Computed values

We ran PBEsol (partly with r2SCAN force constants) + T-matrix and Boltzmann transport on Y on C's site in C in Fd-3m (neutral, 1 unpaired electron) (remark: the same calculation in r2SCAN missed its lab check; leaves out scattering by the defect's spin or reorientation; from a small supercell, whose images affect the defect strongly; rough, as an atom is too loosely held to be harmonic; rough, as its distortion may be an artifact of one k-point) and found that its critical defect concentration for a 10% drop in κ<sub>L</sub> at room temperature is 9.6e+17 cm^-3 and its critical defect concentration for a 50% drop in κ<sub>L</sub> at room temperature is 1.2e+19 cm^-3.